[ωB97M-V/SMD//B3LYP-D4] the aqueous cleavage of the Mo-O bond of MoO2(OH)-OMoO2OH (a cluster model of MoO3) by water, 1 further explicit water, in pure water, hydrolysis (remark: this method missed its lab check; includes the metal's uptake of water; the metal may hold too few waters; forms with a further bridge, which can be much lower, were left out): G(reactant complex) − G(separated reactants) at 25 °C = -0.6 kJ/mol, Gibbs energy of the transition state relative to the separated reactants (Mo-O breaks and 2 H transfers, 25 °C) = 36.1 kJ/mol, G(product complex) − G(separated reactants) at 25 °C = 23.7 kJ/mol
[DLPNO-CCSD(T)/CBS//B3LYP-D4 plus ωB97M-V/SMD solvation] hydrolytic breaking of the Si-Si bond by aqueous acid (H₃O⁺) in silicon modeled as the cluster SiF₃-SiH₃, plus 3 explicit H2O, etchant conc. 1 M, proceeding associatively (remark: this method missed its lab check; probably too high, as the hydronium must stay beside the bond): G(reactant complex) − G(separated reactants) at 25 °C = 40.6 kJ/mol, free energy of TS1 (Si–O formation with H transfer) relative to the isolated reactants at 25 °C = 105.3 kJ/mol, Gibbs free energy change for forming the intermediate adduct from the separated reactants at 25 °C = 78.0 kJ/mol, free energy of the second transition state (Si–Si bond breaking with hydrogen transfer) with respect to the isolated reactants at 25 °C = 185.0 kJ/mol, G(product complex) − G(separated reactants) at 25 °C = -56.6 kJ/mol
[ωB97M-V/SMD//B3LYP-D4] the aqueous cleavage of the Si-O bond of Si(OH)3-OC2H5 (a cluster model of deposited SiO2) by H3PO4, 3 further explicit waters, etchant at 1 mol/L, associative path (remark: this method missed its lab check): G(reactant complex) − G(separated reactants) at 25 °C = 9.4 kJ/mol, free energy of TS1 (Si–O formation with H transfer) relative to the isolated reactants at 25 °C = 63.7 kJ/mol, Gibbs free energy change for forming the intermediate adduct from the separated reactants at 25 °C = 49.9 kJ/mol, Gibbs energy at 25 °C of the second transition state, where the silicon–oxygen bond breaks, referenced to infinitely separated reactants = 60.4 kJ/mol, G(product complex) − G(separated reactants) at 25 °C = 10.5 kJ/mol
[ωB97M-V/SMD//B3LYP-D4] HF-mediated Ge–Si bond scission in the SiGe model cluster GeH₂(SiH₃)-SiH₃ in water, etchant 1 mol dm⁻³, 1 additional explicit solvent water, direct route with no adduct (remark: this method missed its lab check): G(reactant complex) − G(separated reactants) at 25 °C = 28.9 kJ/mol, ΔG of the intermediate vs. separated reactants (bond broken, new group bound to the center, 25 °C) = 224.6 kJ/mol, free energy of the hydrogen-transfer transition state TS2 with respect to the isolated reactants at 25 °C = 233.9 kJ/mol, G(product complex) − G(separated reactants) at 25 °C = 11.9 kJ/mol
[PBE0-D3(BJ)/SMD//B3LYP-D4] the aqueous cleavage of the Ga-O bond of Ga(OH)2(H2O)-OSi(OH)3 (a cluster model of a silicate of Ga) by H3PO4, 3 further explicit waters, etchant at 1 mol/L, a path on which the metal first binds the new group (remark: this method missed its lab check; includes the metal's uptake of water; the metal may hold too few waters; forms with a further bridge, which can be much lower, were left out): G(reactant complex) − G(separated reactants) at 25 °C = -25.4 kJ/mol, Gibbs energy change at 25 °C from the separated reactants to the first intermediate (bond uncleaved, metal bearing a new group other than water) = -3.0 kJ/mol, free energy of the hydrogen-transfer transition state TS2 with respect to the isolated reactants at 25 °C = -4.5 kJ/mol, Gibbs free energy of the second intermediate (bond intact, new non-water ligand on the metal) relative to the separated reactants at 25 °C = -33.9 kJ/mol, ΔG(separated reactants → Int3, 25 °C) with the bond unbroken and a new metal-bound group other than H₂O = -21.3 kJ/mol, ΔG_TS4 relative to the sum of the isolated reactants (Ga-O scission, T = 25 °C) = -15.9 kJ/mol
[ωB97M-V/SMD//B3LYP-D4] the aqueous cleavage of the Si-N bond of Si(SiH3)3-NHSiH3 (a cluster model of silicon-rich nitride) by H3PO4, 3 further explicit waters, etchant at 1 mol/L, direct path with no adduct (remark: this method missed its lab check): G(reactant complex) − G(separated reactants) at 25 °C = 29.2 kJ/mol, G(product complex) − G(separated reactants) at 25 °C = -22.7 kJ/mol
[ωB97M-V/C-PCM//B3LYP-D4] Si–Ge bond cleavage in SiH(GeH₃)₂-GeH₃ (a cluster model of SiGe) by NH₂O⁻ in aqueous solution, plus 3 explicit H2O, etchant conc. 1 M, proceeding associatively (remark: this method missed its lab check): G(reactant complex) − G(separated reactants) at 25 °C = 40.6 kJ/mol, G_rel of the 1st intermediate (adduct, T = 25 °C, referenced to separated reactants) = -5.2 kJ/mol, free energy of intermediate 2, with the bond cleaved and a new group on the centre, relative to the isolated reactants at 25 °C = 7.2 kJ/mol, free energy of the H-transfer transition state TS3 relative to the isolated reactants at 25 °C = 51.3 kJ/mol, G(product complex) − G(separated reactants) at 25 °C = -53.6 kJ/mol
[ωB97M-V/SMD//B3LYP-D4] Si–O bond cleavage in Si(OH)₂F-OSiH₃ (a cluster model of SiO₂) by HF₂⁻ in aqueous solution, plus 6 explicit H2O, etchant conc. 1 M, proceeding associatively (remark: this method missed its lab check): G(reactant complex) − G(separated reactants) at 25 °C = 19.9 kJ/mol, ΔG‡(TS1) vs. separated reactants (Si–F formation, 25 °C) = 37.1 kJ/mol, G_rel of the 1st intermediate (adduct, T = 25 °C, referenced to separated reactants) = 13.5 kJ/mol, second-intermediate free energy referenced to the free reactants (adduct, 25 °C) = 28.0 kJ/mol, free energy at 25 °C of the third activated complex (cleavage of the Si-O bond) with the separated reactants taken as zero = 30.5 kJ/mol, G(product complex) − G(separated reactants) at 25 °C = 12.2 kJ/mol